perovskite SrTiO3 with 4 Sr replaced by Ba in a supercell of 8 formula units (one quasi-random cell, (001) film clamped to the lattice of SrRuO3, space group P42mc, pseudocubic axes a ≤ b, single domain at 0 K and fixed strain) was studied in DFT (PBEsol) (remark: the same calculation in r2SCAN+rVV10 missed its lab check; for one orientation of the dopants; the cell is polar, so this may be a frozen ferroelectric's response; omits the quantum motion that keeps real SrTiO3 non-polar), where its permittivity between fields of ±1 MV/cm (normal to the film) equals 40.0, its polarization induced by 1 MV/cm (normal to the film, in the stiffer sense) equals 3.19 μC/cm² and its energy density stored at 1 MV/cm (normal to the film, in the stiffer sense) equals 1.54 J/cm³.
Within r²SCAN+rVV10 with PBEsol's Born charges and ε∞, perovskite SrTiO3 with 1 Ti replaced by Zr in a supercell of 4 formula units ((001) film at -1% biaxial strain, space group P1, pseudocubic axes a ≤ b, single domain at 0 K and fixed strain) (remark: this method missed its lab check; for one orientation of the dopants; the cell is polar, so this may be a frozen ferroelectric's response; omits the quantum motion that keeps real SrTiO3 non-polar) is found to have a permittivity between fields of ±1 MV/cm (normal to the film) of 42.9, a polarization induced by 1 MV/cm (normal to the film, in the stiffer sense) of 3.50 μC/cm² and an energy density stored at 1 MV/cm (normal to the film, in the stiffer sense) of 1.73 J/cm³.